{"compound": "trigonal ordered SnS1.5Se0.5", "space_group": "P3m1", "system": "biaxial ε∥ = +3%, (0001) plane", "method": "rev-vdW-DF2", "electron band mass [m_0]": 0.35}
{"compound": "Ge2Bi2S2Te3", "space_group": "R3m", "method": "rev-vdW-DF2", "electron band mass [m_0]": 0.22}
{"compound": "orthorhombic Lu2SSe2", "space_group": "Immm", "system": "ε_[001] = +2%, uniaxial", "method": "r2SCAN", "electron band mass [m_0]": 0.40}
{"compound": "trigonal PbNi2Br6", "space_group": "P-31m", "method": "r2SCAN+rVV10", "remark": "doubtful", "electron band mass [m_0]": 1.91}
{"compound": "tetragonal BeMnTe2", "space_group": "I-42d", "method": "r2SCAN", "remark": "doubtful: two programs disagree under PBEsol", "electron band mass [m_0]": 1.24}
{"compound": "SrGeS2O8", "space_group": "R-3m", "method": "r2SCAN", "remark": "doubtful", "electron band mass [m_0]": 1.15}
{"compound": "rhombohedral ScHI2", "space_group": "R3m", "system": "[1-100], [0001] shear strain component = +3%", "method": "r2SCAN+D3(BJ)", "remark": "doubtful: the result may have an error that comes from the set-up or the analysis", "electron band mass [m_0]": 1.06}
{"compound": "rhombohedral ordered SnS1.5Se0.25Te0.25", "space_group": "R3m", "method": "LDA", "remark": "doubtful: the gap is so narrow that the bands may be inverted", "electron band mass [m_0]": 0.41}